Computed values

Compound & Symmetry & Functional & States at Fermi level with spin-orbit coupling [per eV per atom] \\
\hline
Mg6IrIn2 & Immm & r2SCAN & 0.38 \\
LaScMgSn2 & I-4m2 & r2SCAN & 0.37 \\
La5Sn3N & P63/mcm & r2SCAN & 0.27 \\
Y2Au2GeSi & P3m1 & r2SCAN & 0.26 \\